[r2SCAN+rVV10] tetragonal BiSr2F2 (I4/mmm, #139), (101) slab: surface energy = 0.62 J m⁻²
[r²SCAN] cubic In4K4Ge19 (P-43n, #218), (210) slab (remark: may be polar): surface energy = 0.66 J m⁻²
[r²SCAN] tetragonal GaAgSi2As2P2 (P-4, #81), (102) slab (remark: may be polar): surface energy = 0.77 J m⁻²
[r²SCAN] rhombohedral SnAlCo4Mn2 (R-3m, #166), (11-23) slab: surface energy = 2.10 J m⁻²
[r²SCAN] monoclinic Ta2PaB3O12 (C2/c, #15), (010) slab: surface energy = 0.64 J m⁻²
[r2SCAN+rVV10] luzonite-type In0.25Ga0.75N, (210) slab (remark: may be polar): surface energy = 2.49 J m⁻²
[r²SCAN] orthorhombic Y3Se2S (Immm, #71), (001) slab: surface energy = 0.53 J m⁻²
[r²SCAN] triclinic Al6Ba3Ge2O16 (P1, #1), (001) slab: surface energy = 1.20 J m⁻²
[PBEsol] tetragonal Zn2Co4MnTi (P4/mmm, #123), (001) slab: surface energy = 2.65 J m⁻²
[r2SCAN+U] gamma-NiB4O7, (0001) slab: surface energy = 0.51 J m⁻²
[r2SCAN+rVV10] orthorhombic Pd2Rb4PoSe2S (Pmm2, #25), (012) slab (remark: may be polar): surface energy = 0.45 J m⁻²
[r²SCAN] orthorhombic PtLaSi2 (Cmcm, #63), (150) slab: surface energy = 1.30 J m⁻²
[r²SCAN] CuGe2P3 (Imm2), (010) surface: surface energy = 0.86 J m⁻²
[r²SCAN] cubic W3Nb (Pm-3n, #223), (221) slab: surface energy = 3.30 J m⁻²
[r2SCAN+rVV10] cubic BiTe (Fm-3m, #225), (211) slab: surface energy = 0.22 J m⁻²
[r2SCAN+rVV10] NF3 (P-3), (0001) surface: surface energy = 0.07 J m⁻²
[r2SCAN+rVV10] hexagonal ZnNO2F3 (P63/m, #176), (11-20) slab (remark: perhaps lowered by a distortion): surface energy = 0.33 J m⁻²
[r²SCAN] orthorhombic PbGe3O8 (Cmmm, #65), (221) slab: surface energy = 0.90 J m⁻²
[r²SCAN] D019 SnFe3, (0001) slab: surface energy = 1.50 J m⁻²
[r²SCAN] cubic TcWTa2 (Fm-3m, #225), (111) slab: surface energy = 3.52 J m⁻²
[r²SCAN] cubic Mg3K6As4S12 (I-43d, #220), (211) slab (remark: perhaps lowered by a distortion): surface energy = 0.25 J m⁻²
[r2SCAN+rVV10] defect chalcopyrite Al2HgTe4, (110) slab (remark: may be polar): surface energy = 0.54 J m⁻²
[r²SCAN] tetragonal ZnSiS3 (P42/mnm, #136), (101) slab: surface energy = 0.29 J m⁻²
[r²SCAN] orthorhombic BeCr2SiB2 (Amm2, #38), (001) slab, treated as non-magnetic: surface energy = 2.61 J m⁻²